Within a learned potential, on slabs that it relaxed and DFT didn't, K2Zn2PdO4 (P42/m) is found to have a weighted surface energy ⟨γ⟩ from the Wulff construction (slabs optimised with an ML potential, not with DFT) of 0.64 J/m2, a relative area of the predominant {hkl} family on the equilibrium crystal shape (ECS), from MLIP-optimized slabs without DFT reoptimization of 57 %, an equilibrium morphology flatness from MLFF-optimised slabs without DFT re-optimisation of 1, an elongation of the Wulff construction from slabs optimized with a machine learning interatomic potential but not with DFT of 1.6 and a sphericity Ψ of the Wulff construction from slabs optimized with a machine-learned interatomic potential and not with DFT of 0.88.